ZnSrC2N4 (#11), S_N (site 2 of 3), 1 of 16 replaced | SevenNet-l3i5 (machine-learned potential) | substitutional energy: 0.84 eV
Co4Nb3Ta (#6) | r²SCAN | average volume per atom: 14.2 A^3/atom